Calculated properties

[DFT (PBEsol)] GeSi3 (R3m), neutral Si vacancy (site 3 of 6), supercell of 32 atoms (remark: doubtful: the cell, or its vacuum, may be too small for this result): avg. 1NN radial relaxation around the defect (+ outward, − inward) = 0.184 Å, maximum host-atom displacement = 0.846 Å
[DFT (r2SCAN)] Hf2CN (R-3m), neutral C vacancy, supercell of 28 atoms: avg. 1NN radial relaxation around the defect (+ outward, − inward) = 0.083 Å, maximum host-atom displacement = 0.086 Å
[DFT (r2SCAN)] Hg3CdTe4 (P-43m), neutral Hg vacancy, supercell of 32 atoms: avg. 1NN radial relaxation around the defect (+ outward, − inward) = -0.256 Å, maximum host-atom displacement = 0.257 Å
[DFT (PBE)] La2GeSi (Amm2), neutral La vacancy (15-fold site), supercell of 32 atoms: avg. 1NN radial relaxation around the defect (+ outward, − inward) = -0.012 Å, maximum host-atom displacement = 0.150 Å
[DFT (PBEsol)] InLi4Na2Sb (R-3m), neutral Na vacancy, supercell of 32 atoms: avg. 1NN radial relaxation around the defect (+ outward, − inward) = -0.175 Å, maximum host-atom displacement = 0.731 Å
[PBE+D3(BJ)] As2Se3 (arsenic(III) selenide) (C2/m), neutral Se vacancy (site 3 of 3), supercell of 30 atoms: avg. 1NN radial relaxation around the defect (+ outward, − inward) = -0.110 Å, maximum host-atom displacement = 0.357 Å
[DFT (PBEsol)] HgCd7Se6Te2 (Amm2), neutral Te on the Cd site (site 4 of 4), supercell of 32 atoms: avg. 1NN radial relaxation around the defect (+ outward, − inward) = 0.165 Å, maximum host-atom displacement = 0.290 Å
[DFT (PBEsol)] Cd4Se3S (P-43m), neutral S on the Se site, supercell of 32 atoms: avg. 1NN radial relaxation around the defect (+ outward, − inward) = -0.087 Å, maximum host-atom displacement = 0.087 Å